First-principles data

Within rev-vdW-DF2//r²SCAN+rVV10, the removal of one surface atom as H2O(g) on initially bare tetragonal SrTiO3(001), TiO2-ended, after adsorbing 2.5 HCl per nm² (1.21 nm² cell) (remark: not checked against measurements; an upper bound) is found to have a removal energy at the easiest site found, with any ligands taken from the surface of 1.39 eV.
Within ωB97M-V//ωB97X-D3(BJ), the abstraction reaction Al(C2H5)3 + H → Al(CH3CH)(C2H5)2 + H2 in the gas phase is found to have a 298 K reaction enthalpy of -45.3 kJ/mol, a reaction free energy ΔG at 100 °C and 1 bar of -55.2 kJ/mol, a reaction free energy ΔG at 200 °C and 1 bar of -58.1 kJ/mol, a reaction free energy ΔG at 300 °C and 1 bar of -61.1 kJ/mol and a reaction free energy ΔG at 400 °C and 1 bar of -64.2 kJ/mol.
Within HISS, the Ni(i) defect in sapphire (Al2O3) (net spin 1 μB at charge +3 and 2 μB at charge +2) (remark: the carrier changes its orbital on the way; such barriers missed their lab check, and real ones can be far lower) is found to have a Marcus hole-capture barrier, q = +2 of 0.07 eV.
Pt on Hf's site in 1T-HfS2 [P-3m1] was studied in r²SCAN+rVV10 (remark: the spin is unsure), where its unpaired electron count at charge 0 equals 0.0, its unpaired electron count at charge -1 equals 1, its unpaired electron count at charge -2 equals 0.0 and its local magnetic moment on the Pt atom in charge state -1, within its PAW sphere equals 0.39 μ_B.
An O atom (neighbours Ga at 1.88 Å (which has 3 O), Zn at 1.93 Å (4 O), In at 2.14 Å (6 O); 2.49 Å from the defect) at an O vacancy holding one H (charge -1; as H on metal; the missing O was bonded to 2 In and 2 Ga; nearest metals Ga at 1.6 Å, In at 2.1 Å, Ga at 2.2 Å, In at 2.8 Å and Zn at 3.4 Å) in amorphous multicomponent oxide with In, Ga and Zn cations in a mole ratio of 3:2:1 was studied in LAK ΔSCF on r²SCAN geometries (remark: not checked against measurements; a learned potential made the glass; it may ionize in a larger cell; metals trap two of the electrons, and in HSE06 such forms are almost never as stable as charge +1; without the cell's charged background, about 0.2 eV higher per unit of positive charge), where its O 1s chemical shift in binding energy, referenced to the average of all O sites in the defect-free film equals -0.60 eV.
Within RPBE//rev-vdW-DF2, the reaction WCl6(g) + 3 chd(g) → W(s) + 3 C6H6(g) + 6 HCl(g) (chd: 1,3-cyclohexadiene) (remark: this method missed its lab check, putting depositions too far uphill) is found to have a reaction energy from total electronic energies of -0.04 eV, a ΔG_rxn (200 °C, each gas at 1 bar) of -3.82 eV, a ΔG_rxn (300 °C, each gas at 1 bar) of -4.48 eV and a ΔG_rxn (400 °C, each gas at 1 bar) of -5.15 eV.
A C atom (bonded to 3 H and Si; one of 3 alike) of intact adsorbed SiMe3(NMe2) on bare GaN(10-10) surface (coverage 1.01 per nm²) was studied in HSE06 ΔSCF on r²SCAN+rVV10 geometries (remark: not checked against measurements; at best metastable, as a reacted form is lower), where its shift in carbon 1s binding energy from its value for C bonded to 3 H and one Si in N,N-dimethyltrimethylsilylamine vapour equals -0.33 eV.
Within HISS, substitutional C at the O site with added H near the interface between amorphous Al2O3 and bixbyite In2O3(001) (0.4 Å into the amorphous Al2O3 from interface 1) (remark: one site in one model; the passivant doesn't stay bonded at the defect; a nearby site is lower; a lower state of another sort isn't counted; includes a wider rearrangement of the stack; an unsure charge correction; its depth differs with its charge; the same calculation in HSE06 missed its lab check) is found to have a +7/+5 ionization level above the VBM of bixbyite In2O3 of 1.80 eV.
Within r²SCAN+rVV10, the reaction Hf-O + NH3 → Hf-NH2 + H-O of one molecule with one Hf-O bond in a-La2Hf2O7 (at one 2.02 Å bond picked as typical, with the attacked Hf bonded to 6 O, and the leaving O to 2 Hf and 1 La at angles of 104° and 138° to the bond) (remark: this method missed its lab check on reaction energies; a learned potential made the glass; other bonds change too; the search is unsure in glasses with a metal; the attacked bond doesn't fully break) is found to have a G(products) − G(reactants) at 25 °C with each gas at 1 bar of 2.35 eV, a G(products) − G(reactants) at 400 °C with each gas at 1 bar of 3.02 eV and a G(products) − G(reactants) at 900 °C with each gas at 1 bar of 3.86 eV.
An O atom (of a hydroxyl; neighbours Zn at 2.05 Å (which has 4 O), In at 2.12 Å (5 O); H at 0.967 Å; 0.97 Å from the defect) at interstitial H (charge +1; as a hydroxyl; nearest metals In at 2.5 Å, Zn at 2.6 Å, Zn at 2.8 Å, Ga at 2.9 Å and Zn at 3.2 Å) in a-InGaZnO4 (low density, 5.53 g/cc) was studied in LAK with a full core hole on r²SCAN geometries (remark: such values missed their lab check; a learned potential made the glass), where its defect-induced shift of the same atom's O K-edge onset equals 2.20 eV and its ΔE_centroid (O K-edge XAS, relative to the same atom without the defect) equals 0.75 eV.
The reaction O-SnMe3* + H2O → O-SnMe2(OH)* + CH4 (co-reactant's ligand exchange; following O-H* + SnMe4 → O-SnMe3* + CH4; the grafted Sn is bonded to one O of the surface) on α-cristobalite SiO2(101) surface with 4.9 single silanol groups/nm² (1.63 nm² cell) was studied in transition-state theory on HSE06-D3(BJ)//r²SCAN+rVV10 with a ωB97M-V cluster correction (remark: r2SCAN+rVV10 missed its lab check on barriers), where its log10 of the barrier-crossing rate in s⁻¹ per vacant site from the gas phase at 100 °C and 1 Torr equals -11.0, its log10 of the barrier-crossing rate in s⁻¹ per vacant site from the gas phase at 200 °C and 1 Torr equals -8.2, its log10 of the barrier-crossing rate in s⁻¹ per vacant site from the gas phase at 300 °C and 1 Torr equals -6.4, its log10 of the barrier-crossing rate in s⁻¹ per vacant site from the gas phase at 400 °C and 1 Torr equals -5.1, its lg(k/s⁻¹) for passage over the barrier from the adsorbed state at 100 °C equals -8.5 and its lg(k/s⁻¹) for passage over the barrier from the adsorbed state at 200 °C equals -3.9.
a bilayer of MoSiGeN4 (N-Ge-N-Mo-N-Si-N from the bottom) on MoSiGeN4 (N-Si-N-Mo-N-Ge-N from the bottom) in AbBcBbA AcCbCcA stacking (sites lettered from the bottom, anions in capitals) was studied in optB86b-vdW (remark: not checked against measurements), where its energy of this stacking minus that of AbBcBbA BaAcAaB stacking equals 74.10 meV per unit cell and its interlayer gap Δz between the interfacial atomic planes equals 3.372 Å.